Computed values

compound	symmetry	measured	functional	E$_{form}$ [eV atom⁻¹]
TiNS$_4$	P$\bar{1}$, triclinic	-	r2SCAN+rVV10	-0.71
ZrS$_2$	P6$_3$mc, hexagonal	ZrS2 (hexagonal, P-3m1): formation enthalpy = -577.4 kJ/mol, or -1.995 eV/atom (298 K)	GGA-PBE	-1.57
Hg$_5$W$_3$S$_6$	P31m, trigonal	-	r2SCAN+rVV10	-0.54
Sr$_5$I$_2$O$_{12}$	P1, triclinic	Sr5I2O12 (phase not stated): formation enthalpy = -950.1 kcal/mol (298 K)	GGA-PBE	-1.82
K$_2$CoPd$_2$S$_4$	Fmmm, orthorhombic	-	r²SCAN	-0.82
KCo$_2$S$_2$	I4/mmm, tetragonal	-	GGA-PBE	-0.63
MoAl$_3$	Immm, orthorhombic	-	r²SCAN	-0.31
K$_2$VF$_6$	I4/mmm, tetragonal	-	r²SCAN	-3.21
Mn$_5$VO$_8$	C2/m, monoclinic	-	r2SCAN+U	-2.14
Ba$_5$(O$_2$)$_4$(OH)$_2$	P1, triclinic	-	r²SCAN	-2.01
Nd$_2$FeAlO$_6$	P2$_1$/c, monoclinic	-	r2SCAN+U	-3.22
BaLu2Se4	P2/m	-	HSEsol	-2.15